Calculated properties

rev-vdW-DF2 gives HfF₂ adsorbed on HfN(100) exposing both Hf and N atoms a shortest Hf-N distance (adsorbate Hf, surface N) of 2.04 Å, a minimum Hf(ads)-Hf(surf) bond distance of 3.13 Å, a shortest F-Hf distance (adsorbate F, surface Hf) of 2.28 Å and a Hf-F bond length of the adsorbed species of 2.04 Å.